Simulation summary

Formula	Case	Method	Remark	Shortest Ru–Al bond length [Å]	Largest bonded Ru–Al distance [Å]	Shortest Ru-Ru bond distance [Å]	Upper end of the Ru–Ru bond-length range [Å]	Ru–C bond length to the adsorbate [Å]	Ru–S bond length to the adsorbate [Å]
clean RuAl(110) surface	surface Ru atom (bonded to 6 Al and 4 Ru, and to C and S of the adsorbate; level with the adsorbate-free surface's top heavy atom) beside intact adsorbed COS, surface coverage 1.00 nm⁻²	r²SCAN+rVV10	at best metastable, as a reacted form is lower	2.55	2.73	2.96	3.00	2.09	2.41